Calculated properties

Calculations on BaLaMn$_{2}$S$_{5}$ in No. 123 with OFR2 yield a DOS within ~0.2 eV of E$_{F}$ of 0.219 states/eV per atom, a spin polarization around the Fermi energy of 43.29 % and a largest local magnetic moment (spin contribution) of 3.882 μ_B.

Calculations on Cu$_{2}$In$_{2}$S$_{3}$Te in No. 5 with HSE06 yield a computed direct gap E$_{g}$,dir of 1.177 eV.

Calculations on Al$_{4}$TeSe$_{2}$S in No. 156 with SevenNet-l3i5+D3(BJ) (machine-learned potential) yield an elastic stiffness coefficient c$_{44}$ of 5.26 GPa and a Poisson's ratio (Voigt–Reuss–Hill average) of 0.279.

With r2SCAN+rVV10, we obtain for Ti$_{2}$ZrMoTe$_{8}$ in No. 10 (remark: doubtful) a K$_{0}$ of 31 GPa.